{"compound": "the reaction Ir(EtCp)(cod)* → Ir(EtCp)* + cod* on Ir(111) precovered with 3.7 CO per nm²", "system": "1.61 nm² cell, cod: 1,5-cyclooctadiene", "method": "rev-vdW-DF2", "remark": "this method missed its lab check on clean surfaces' barriers; the barrier may be too high, as the path starts above the reactants' lowest state; a lower path, on which other bonds change too, may exist; DFT didn't follow the whole path", "activation barrier relative to the adsorbed reactant [eV]": 1.83, "transition-state level on the energy profile, with the gas-phase reactant as zero [eV]": 0.43}